trigonal Y2Ca2Se5 (#164) by DD-r2SCANH with spin-orbit coupling → excess of the least direct gap over the band gap by DD-r2SCANH 0.58 eV
Rh2In2Sn (P21/m) by DFT-r2SCAN → density 9.61 g/cm³, energy above competing phases 14 meV/atom, cohesive energy 4.26 eV/atom, states at Fermi level 0.41 per eV per atom
rhombohedral Sn2ZnCdO6 (#146) by DFT-r2SCAN → bulk modulus 155 GPa
tetragonal Al2AgLiSe4 (#82) by DFT-HSE06 → calculated least direct gap 3.23 eV, calculated band gap with spin-orbit coupling 3.15 eV
monoclinic Co6O7 (#12) by r2SCAN+U+rVV10 → formation energy -1.12 eV per atom
monoclinic MoGdN3 (#15), neutral N vacancy defect (VN), nitrogen chemical potential at its upper limit by DFT-r2SCAN → formation energy 2.60 eV
La2BiTaO7 (Cmcm) by r2SCAN+rVV10 → density 7.88 g/cm³, energy above competing phases 63 meV/atom, cohesive energy 6.64 eV/atom
hexagonal W3Hf2N6 (#193) by DFT-r2SCAN → density 13.52 g/cm³, energy above competing phases 171 meV/atom, cohesive energy 6.96 eV/atom, states at Fermi level 0.47 per eV per atom
tetragonal Cu4Te2SeCl (#121), (112) facet, slab: large by DFT-r2SCAN → adsorption energy of H by r2SCAN -0.29 eV, adsorption energy of OOH by r2SCAN 4.22 eV, adsorption energy of H less that of OOH by r2SCAN -4.51 eV
trigonal Ca3OBr6 (#147), (0001) facet by band alignment in G0W0 (on r2SCAN's bands) → ionisation energy by G0W0 at the most stable face 9.66 eV, electron affinity by G0W0 at the most stable face 3.54 eV
Na2Si2O5 (P2/c) by DFT-r2SCAN → density 2.38 g/cm³, energy above competing phases 15 meV/atom, cohesive energy 5.57 eV/atom [experimental value: Na2Si2O5 (natrosilite (β), P21/c): density 2.48 g/cm³ (measured specific gravity)]
orthorhombic ordered La2Te1.5S1.5 (#26) by DFT-HSE06 → calculated least direct gap 0.81 eV, calculated band gap with spin-orbit coupling 0.62 eV
monoclinic Cu2Ca8O9 (#12) by DFT-r2SCAN → formation energy -2.75 eV per atom
monoclinic Au3Ta6N2 (#12) by DFT-r2SCAN → formation energy -0.55 eV per atom
rhombohedral Al5NiCo3Mn (#160) by DFT-r2SCAN → formation energy -0.48 eV per atom
Na2LiBiO4 (P42/mnm) by an optimally tuned hybrid (PBE-based, with a spin-orbit correction) → calculated excess of the least direct gap over the band gap, by the optimally tuned hybrid 0.17 eV